Computed values

r2SCAN+rVV10 run on HfTc2Sb (space group Fm-3m), face: (1 1 1), rich: Sb finished: surface energy of the most stable (111) termination in the Sb-rich limit = 0.85 J m-2, work function Φ of the lowest-energy (111) surface termination under the most Sb-rich conditions = 4.79 eV